Simulation summary

Calculations on intermetallic La3Y2Pb3 (P6_3/mcm) with r2SCAN yield a total magnetic moment per atom of 0.34 μB per atom.
With HSE06, we obtain for LiMg4GaO6 (C2/m) a total magnetic moment per atom of 0.00 μB per atom.
Calculations on intermetallic Mo13Fe3Pt16 (Cmmm) with r2SCAN yield a total magnetic moment per atom of 0.00 μB per atom.
With HSE06, we obtain for CsCoFeO4 (R3) a total magnetic moment per atom of 0.00 μB per atom.